Calculated properties

Task: estimate the PBE+D3(BJ) result for LiTi$_3$Se$_6$ (P$\bar{3}$m1, #164).
Answer: enthalpy of formation -1.2 eV atom⁻¹

Q: What does PET-OMat-S (machine-learned potential) give for Zn$_2$SSe (P3m1, #156) (P3m1 order with 12% unlike pairs)?
A: The enthalpy of formation is -0.8 eV atom⁻¹.